r²SCAN+SOC predicts that Ca2AuZn2 (#71) has an atomic volume of 22.2 Å³ per atom.

DFT-PBEsol predicts that ordered Ba0.5Sr0.5TaNSe2 (#107) has a frequency of the lowest Γ-point optical mode (negative values denote imaginary frequencies) of -52.00 1/cm.

DFT (LDA) predicts that ZnZr2N (#160) has a density of electronic states g(E) within roughly 0.2 eV on either side of the Fermi level of 0.667 states/eV per atom and an average band velocity magnitude at EF of 2.985 10⁵ m/s.

DFT-r2SCAN gives ordered Ge0.125Si0.875 (#25) a lattice parameter along the a axis of 3.868 Å, a lattice parameter b of 7.734 Å, a lattice constant c of 5.457 Å, a theoretical density of 2.739 g/cm^3, an average nearest-neighbour interatomic distance of 2.358 Å and a shortest bond length from Si to its first coordination sphere of 2.351 Å.